First-principles data

1. Sr4In3Sn in Pmm2, 119Sn Mössbauer effect: DFT-r2SCAN Sn isomer shift δ (vs. CaSnO3 or SnO2) 1.93 mm/s, Mössbauer quadrupole splitting of tin 1.02 mm/s, zz component of the Sn electric-field-gradient tensor in its principal axis system -11.3 ×10²¹ V/m², (V_xx − V_yy)/V_zz at the Sn site 0.75